- calcium titanium molybdenum oxide Ca2TiMoO6 [P2_1/c]: r2SCAN+U hole mass mh at 6 degrees from [10−1] 4.7 m_0, hole mass along the b-axis 5.0 m_0, hole effective mass mh* at 26° from the (100) normal 9.1 m_0
- NaCrP2O7 [P2_1/c]: r2SCAN+U hole effective mass along [101] 3.7 m_0, hole mass mh at 16 degrees from [10−1] 46 m_0
- zinc molybdenum fluoride ZnMoF5 [P2_1/c]: r2SCAN+U hole eff. mass (c direction) 4.1 m_0, hole mass along the b-axis 47 m_0
- K5I4Cl [Immm]: r2SCAN+rVV10 hole effective mass along a 0.92 m_0, hole mass along the b-axis 3.2 m_0, hole eff. mass (c direction) 18 m_0
- Pr3Si2S8I [C2/c]: r²SCAN hole effective mass mh* at 15° from the (100) normal 0.68 m_0, effective hole mass along a direction tilted 15° from the c axis 2.9 m_0, hole mass along the b-axis 3.2 m_0
- PrHAt2 [R3m]: r2SCAN+rVV10 m* of holes parallel to the (001) plane 1.0 m_0, hole eff. mass (c direction) 0.97 m_0
- calcium magnesium manganese oxide Ca3MgMnO6 [R-3c]: r2SCAN+U m* of holes parallel to the (001) plane 5.0 m_0, hole eff. mass (c direction) 6.9 m_0
- copper indium fluoride CuIn2F8 [C2/m]: r²SCAN hole mass mh at 24 degrees from [101] 1.8 m_0, hole mass along the b-axis 6.1 m_0
- Pa2SnS6 [C2/c]: r2SCAN+rVV10 m* of holes at 16° from the a-axis 0.64 m_0, valence-band hole effective mass at an angle of 16° to the reciprocal axis c* 2.6 m_0, hole mass along the b-axis 5.9 m_0
- GaSb4F13 [I-4]: r²SCAN m* of holes parallel to the (001) plane 18 m_0, hole eff. mass (c direction) 20 m_0
- Ba8Y4CuW3O24 [I4/mmm]: r²SCAN m* of holes parallel to the (001) plane 23 m_0, hole eff. mass (c direction) 6.1 m_0
- FeTeS [Pmn2_1]: r²SCAN hole eff. mass (c direction) 0.62 m_0, hole effective mass along a 0.73 m_0, hole mass along the b-axis 1.4 m_0